Compound; Space group; System; Functional; Remark; Result
Ta2AlO6; P4_2/mnm; -; DFT-HSE06; -; calculated least direct gap 1.54 eV
Bi2BaNa4; R-3m; -; r2SCAN with spin–orbit coupling; -; "valence spin splitting 0.00 meV; valence spin splitting coefficient α 0.00 eV Å; conduction spin splitting 0.00 meV; conduction spin splitting coefficient α 0.00 eV Å"
RuMn2Hf3; Cmmm; -; DFT-r2SCAN; -; "shear modulus 83.4 GPa; Young's modulus 210 GPa; Poisson ratio 0.26; density 12.5 g/cm³; hydrostatic bulk modulus 147 GPa; universal anisotropy index 0.17"
PbFrI2Br; P4/mmm; -; r2SCAN shifted to the HSE06 gap with spin–orbit coupling; -; "refractive index at long wavelengths 2.47; electronic permittivity 6.08; refractive index at 589 nm 2.74; birefringence at long wavelengths 0.277; birefringence at 589 nm 0.366; onset of direct absorption at 1 per μm 0.80 eV"
Sr4Ti3IrO12; P4/m; -; DFT-r2SCAN; -; largest spin moment within a sphere 0.37 μB
C10H12N2O5S; P2_1; -; r2SCAN with spin–orbit coupling; -; "valence spin splitting 0.00 meV; conduction spin splitting 0.00 meV"
BaSn2Te3; C2/c; -; r2SCAN+rVV10; -; "hole mass (at 5° from the normal to the ab plane) 0.31 m_e; hole mass (along b) 0.35 m_e; hole mass (at 5° from a) 0.52 m_e"
Sr4AsSe2I; P2/m; -; DFT-HSE06; -; calculated band gap 1.22 eV
ScPd3O6; Cmmm; -; DFT-r2SCAN; metallic, and in good metals electrons carry most of the heat; "bulk over shear modulus 3.25; longitudinal sound speed 6.58 km/s; transverse sound speed 3.07 km/s; mean sound speed 3.46 km/s; Debye temperature 457 K; minimum lattice thermal conductivity 1.4 W/(m K)"
PdIrRu; P3m1; -; DFT-r2SCAN; -; "mean Bader charge (Ru) 0.14 e; mean Bader charge (Ir) -0.12 e; mean Bader charge (Pd) -0.02 e"
Sn2Co4YGe4; I-42m; -; DFT-r2SCAN; -; "shear modulus 67.0 GPa; Young's modulus 172 GPa; Poisson ratio 0.28; density 7.92 g/cm³; hydrostatic bulk modulus 133 GPa; universal anisotropy index 0.54"
Pa2Rb3S5Cl2; I4/mmm; -; DFT-HSE06; -; sizes of the largest moments within atomic spheres (Pa) 0.90 μB
PdIrLi2N; P4/mmm; -; DFT-r2SCAN; -; "electrons per atom (filled shells, Ir 5d) 7.6; band centre from the Fermi level (filled shells, Ir 5d) -3.28 eV; electrons per atom (filled shells, Pd 4d) 9.5; band centre from the Fermi level (filled shells, Pd 4d) -2.20 eV; electrons per atom (filled shells, N 2p) 4.3; band centre from the Fermi level (filled shells, N 2p) -5.48 eV"
Sc6Ga2CN; Fm-3m; -; DFT-r2SCAN; -; "mean Bader charge (Sc) 1.52 e; mean Bader charge (Ga) -2.33 e; mean Bader charge (C) -2.39 e; mean Bader charge (N) -2.06 e"
CuTaF6; R-3; -; r2SCAN with spin–orbit coupling; -; r2SCAN gap with the coupling 1.24 eV
RuNi4W; Cmmm; -; DFT-r2SCAN; -; "interband ε2 (3 eV) 23; interband ε2 (5 eV) 8.0"
ScCu3S3; R-3; -; DFT-r2SCAN; -; formation energy -0.94 eV per atom
Zr3P2; Pnma; -; DFT-r2SCAN; -; "electrons per atom (filled shells, Zr 4d) 3.1; band centre from the Fermi level (filled shells, Zr 4d) -2.44 eV; electrons per atom (filled shells, P 3p) 3.8; band centre from the Fermi level (filled shells, P 3p) -3.99 eV"
Ni13Pt3; Amm2; -; DFT-r2SCAN; -; "electrons per atom (filled shells, Ni 3d) 8.8; band centre from the Fermi level (filled shells, Ni 3d) -2.28 eV; electrons per atom (filled shells, Pt 5d) 9.0; band centre from the Fermi level (filled shells, Pt 5d) -4.11 eV"
SnCu2Te2; C2/c; 119Sn Mössbauer spectroscopy; r2SCAN+rVV10; -; "isomer shift against CaSnO3 or SnO2 (Sn) 3.44 mm/s; quadrupole splitting (Sn) 0.57 mm/s; field gradient Vzz (Sn) -6.61 ×10²¹ V/m²; field gradient's asymmetry (Sn) 0.44"
CsK2PuBr6; P21/c; -; r2SCAN+U; -; "mean Bader basin volume (Cs) 40.3 Å³; mean Bader basin volume (K) 23.8 Å³; mean Bader basin volume (Pu) 21.5 Å³; mean Bader basin volume (Br) 46.4 Å³"
Ga2AgS4; P-42m; -; DFT-r2SCAN; -; volume 22.2 Å³ per atom
O3-NaRhO2; R-3m; -; DFT-r2SCAN; -; "shear modulus 76.0 GPa; Young's modulus 192 GPa; Poisson ratio 0.26; density 6.11 g/cm³; hydrostatic bulk modulus 129 GPa; universal anisotropy index 0.73"
Zn4PdHf5; P4/mmm; -; DFT-r2SCAN; -; "electrons per atom (filled shells, Hf 5d) 3.4; band centre from the Fermi level (filled shells, Hf 5d) -2.20 eV; electrons per atom (filled shells, Pd 4d) 9.2; band centre from the Fermi level (filled shells, Pd 4d) -4.08 eV; electrons per atom (filled shells, Zn 3d) 9.9; band centre from the Fermi level (filled shells, Zn 3d) -7.54 eV"
Er2LaNa3S6; C2/m; -; r2SCAN shifted to the HSE06 gap; 4f levels left out; "onset of direct absorption at 1 per μm 3.92 eV; calculated onset above band gap 0.58 eV; onset of direct absorption at 10 per μm 4.06 eV; direct absorption at 589 nm 0.00 per μm; efficiency of an ideal solar cell 0.5 μm thick by direct absorption 0.2 %"
Ir5Ni; Cmmm; -; DFT-r2SCAN; -; "unscreened plasma energy of free electrons 6.35 eV; least unscreened plasma energy over polarisations 5.54 eV; plasmonic quality −ε1/ε2 at 633 nm 0.66; sunlight absorbed by an opaque piece 22 %; daylight through a 10 nm film 10 %; width of hyperbolic range 0.00 eV"
Ba2NiTe3O12; R-3m; -; r2SCAN+U; -; mean electron effective mass 0.43 electron masses
MoGe2; Pnma; -; DFT-r2SCAN; -; "mean Bader charge (Mo) 0.44 e; mean Bader charge (Ge) -0.22 e"
YTa2Fe9; R-3m; -; DFT-r2SCAN; -; "elastic constant (C11) 302 GPa; elastic constant (C12) 97.8 GPa; elastic constant (C13) 93.9 GPa; elastic constant (C33) 307 GPa; elastic constant (C44) 85.5 GPa; elastic constant (C14) 11.9 GPa"
BiPdBa; P6_3/mmc; -; r2SCAN+rVV10; -; "nearest neighbours (Pd–Bi) 2.71 Å; nearest neighbours (Ba–Pd) 3.65 Å"
CeO2H2Cl; P2_1/m; -; r2SCAN+U; -; "electron density of states mass 25 m_e; effective density of conduction states at 300 K 3.2e+21 per cm³; distance to the next conduction band of its spin 0.00 eV; distance to the conduction bottom of the other spin 0.76 eV; hole density of states mass 21 m_e; effective density of valence states at 300 K 2.4e+21 per cm³"
PtLa5Se4; I4/mmm; -; r2SCAN+rVV10; -; "interband ε2 (0.5 eV) 56; interband ε2 (0.75 eV) 27; interband ε2 (1 eV) 14; interband ε2 (1.25 eV) 9.0; interband ε2 (1.5 eV) 5.9; interband ε2 (2 eV) 3.0"